Computed values

hydroxylated monoclinic-phase HfO2(-111) at 2.3 terminal plus 2.3 bridging OH per nm², reaction O-H* + GaMe3 → O-GaMe2* + CH4 (first ligand exchange), 1.31 nm² cell by RPBE//r2SCAN+rVV10 (remark: not checked against measurements; other bonds change too) → reaction energy (from the separated reactants to the separated products) -0.57 eV, reaction energy (from the separated reactants to the adsorbed products, before desorption) -0.36 eV, desorption energy of the gaseous product -0.22 eV
bare Ru(10-10) surface, ordered monolayer of the thiol C4H10S (R-SH → RS* + ½ H2, R = butyl) by BEEF-vdW on rev-vdW-DF2 geometries (remark: this kind of calculation missed its lab check) → packing density with the lowest energy per molecule (out of 3.49 and 4.36) 4.36 molecules/nm²